With PBE+D3(BJ), we obtain for the (110) surface of fcc calcium (film thickness 5.8 Å) a density of states within about 0.2 eV of the Fermi level of 1.620 states/eV per atom.
Calculations on the (010) surface of MnP-type chromium phosphide (space group Pnma) (film thickness 6.0 Å) with PBEsol (remark: doubtful) yield a density of states within about 0.2 eV of the Fermi level of 0.987 states/eV per atom.
Calculations on SnGe3 (space group R3m) with PBE+D3(BJ) yield a density of states within about 0.2 eV of the Fermi level of 0.055 states/eV per atom.
Calculations on RuCuAl4 (space group R-3m) with r²SCAN yield a density of states within about 0.2 eV of the Fermi level of 0.361 states/eV per atom.